| crystal | symmetry | observed | theory | energy of formation [eV/atom] |
|---|---|---|---|---|
| Mg₉Ge₅ | No. 176 | - | r2SCAN meta-GGA | -0.27 |
| W3Ge4 | I4/mmm | - | r2SCAN meta-GGA | 0.12 |
| Sc₃TiO₆ | No. 206 | - | r²SCAN+rVV10 | -3.72 |
| Ba9Ge4O | I4/m | - | r²SCAN+rVV10 | -0.95 |
| GaTe | No. 139 | GaTe (C2/m): formation enthalpy = -78.8 kJ/mol (298 K, calorimetry) | DFT (PBEsol) | -0.19 |
| CaNiSi2O6 | C2/c | - | r2SCAN meta-GGA | -2.79 |
| Hf7SiO16 | Pc | - | r2SCAN meta-GGA | -3.61 |
| Mg3MoN4 | Pmn21 | - | r2SCAN meta-GGA | -1.00 |
| Th₄Ru₇Ge₆ | No. 229 | - | r2SCAN meta-GGA | -0.74 |
| orthorhombic SrNbO₃ | - | - | r2SCAN meta-GGA | -3.11 |
| ZrCoIn | P-62m | - | r²SCAN+rVV10 | -0.32 |
| LiSrBi | No. 62 | - | r2SCAN meta-GGA | -1.01 |
| Zr₂V₃Ni | No. 194 | - | r2SCAN meta-GGA | -0.12 |
| ZnSe₂ | No. 113 | - | HSE06 hybrid DFT | -0.49 |
| Ni₂BiTe | No. 187 | - | r²SCAN+rVV10 | -0.11 |
| Sr₈VMn₁₅Sb₁₆ | No. 8 | - | r²SCAN+rVV10 | -0.65 |
| CaNi4O8 | R-3m | - | r²SCAN+U+rVV10 | -1.24 |
| YMgGe | No. 189 | - | DFT-LDA | -0.67 |
| Y₂Fe₂Ni₁₅ | No. 166 | - | r2SCAN meta-GGA | -0.19 |
| Hg4SiS6 | Cc | - | r²SCAN+rVV10 | -0.37 |
| Th2OsSb | P21/m | - | r²SCAN+rVV10 | -0.69 |
| DyZn5 | P6/mmm | - | r²SCAN+rVV10 | -0.35 |
| Tb₂TeS | No. 160 | - | r2SCAN meta-GGA | -1.96 |
| Cu₁₆Cd₈Sn₇RuTe₁₆S₁₆ | No. 42 | - | r²SCAN+rVV10 | -0.32 |